We ran r2SCAN+rVV10 on TaCl5 on clean Ir(111) (non-dissociative adsorption, θ = 0.98 nm⁻²) and found that its shortest adsorbate–surface Ta–Ir distance is 2.51 Å, its shortest adsorbate–surface Cl–Ir distance is 2.41 Å and its largest-magnitude change in Ta-Cl bond length on adsorption (signed) is 0.289 Å.